Calculated properties

According to PET-OMat-S (machine-learned potential), In5GaNAs5 [Cm] has a G_VRH of 26.57 GPa, an E_VRH of 68.36 GPa, a Poisson's ratio (Voigt–Reuss–Hill average) of 0.286, a Vickers hardness (empirical model) of 4.012 GPa, a longitudinal wave speed c_L in a polycrystal of 4.022 km s⁻¹ and an aggregate shear-wave velocity V_S of 2.200 km s⁻¹.
At the PBEsol level, orthorhombic Y2CrNiGe4 [No. 38] (remark: not the ground state) shows a volumetric mass density of 6.627 g/cc, a ⟨d_NN⟩ of 2.522 Å, a lattice constant a of 4.198 Å, a cell parameter along the b axis of 4.091 Å, a c lattice constant of 16.90 Å and an average of the 5 shortest interatomic distances from the Cr site of 2.441 Å.
According to MACE-MPA-0 (machine-learned potential), tetragonal Rb2CdGeO4 [No. 82] has an average volume per atom of 18.9 A^3/atom.
According to PET-OMAD-S (machine-learned potential), Ba2SbTaO6 [R-3] (at 6 GPa) has an average volume per atom of 14.5 A^3/atom.
At the revTPSS level, monoclinic MgGa2Te4 [No. 5] shows a calculated band gap of 1.55 eV.
At the RPA@r2SCAN level, hexagonal BaSb [No. 187] shows a heat of formation of -1.16 eV/atom.
At the PET-OMat-S (machine-learned potential) level, Mg3Nb6O11 [P-3m1] (+0.75% biaxial strain in the (10-10) plane) shows a strain energy of 1.388 meV atom⁻¹ and an average in-plane stress (σ_xx + σ_yy)/2 (tensile > 0) of 2.376 GPa.
According to rev-vdW-DF2+U, Sr2FeTaO6 [P4/mmm] has a net magnetic moment μ of 0.50 Bohr magnetons per atom.
According to r2SCAN+D3(BJ), Be2F3I [Cm] (remark: doubtful) has a hole effective mass m_h* harmonically averaged over directions of 2.004 m0.
At the r2SCAN level, orthorhombic InTaO4 [No. 63] (ε_biax = -2.4% in the (001) plane, all other strains zero) shows a hole effective mass m_h* harmonically averaged over directions of 1.424 m0, a strain energy of 11.19 meV atom⁻¹ and an average in-plane stress (σ_xx + σ_yy)/2 (tensile > 0) of -5.173 GPa.
At the HSE06 level, orthorhombic Hf2ZrCrN4 [No. 47] shows a longitudinal wave speed c_L in a polycrystal of 6.818 km s⁻¹, an aggregate shear-wave velocity V_S of 4.088 km s⁻¹ and an elastic-constant Debye temperature T_D of 602.4 K.
At the PBEsol+SOC level, cubic WRhCoCu [No. 216] (remark: doubtful) shows a net magnetic moment μ of 0.12 Bohr magnetons per atom.